Calculated properties

[PBE+D3(BJ)] In4BP5 [No. 8]: computed VBM–CBM gap = 0.4 eV
[PBE] PbZnH4 [No. 123]: computed VBM–CBM gap = 0.0 eV
[GLLB-SC] ordered In0.25Al0.75P0.5As0.5 [No. 25], at 1.5 GPa: computed VBM–CBM gap = 2.1 eV
[rev-vdW-DF2] In6P2As3Sb [No. 156], +2% biaxial strain in the (0001) plane: computed VBM–CBM gap = 0.0 eV